Computed values

HSE06 on r²SCAN geometries gives an O atom (bonded to 1 In, 1 Ga and 1 Zn; 3.29 Å from the defect) at interstitial H (charge +1; as a hydroxyl; nearest metals Ga at 2.6 Å, Zn at 2.7 Å, In at 2.7 Å, In at 3.0 Å and In at 3.0 Å) in a-InGaZnO$_{4}$ obtained at a quenching rate of 270 K ps⁻¹ (remark: such values missed their lab check; a learned potential made the glass; includes a lasting rearrangement of the glass) an oxygen-17 quadrupolar coupling C_Q of 3.56 MHz.